Calculated properties

At the r2SCAN level, an O atom (bonded to 3 In and 1 Zn; 3.43 Å from the defect) at an O vacancy (charge +2; the missing O was bonded to 3 In and 1 Zn; nearest metals In at 2.2 Å, Zn at 2.3 Å, In at 2.4 Å, In at 2.6 Å and Ga at 3.1 Å) in amorphous InGaZnO₄ (remark: such values missed their lab check; a learned potential made the glass) shows a nuclear quadrupole coupling constant C_Q of ¹⁷O of -3.73 MHz and an electric field gradient asymmetry parameter of 0.52.